r2SCAN+rVV10 gives HfNbCoSi2 (space group C2/m) a density of states within about 0.2 eV of the Fermi level of 0.532 states/eV per atom.

PBEsol predicts that cubic Mn8N (111) (space group #225) (slab thickness = 16.5 Å) (remark: doubtful) has a net moment of 0.20 μB/atom.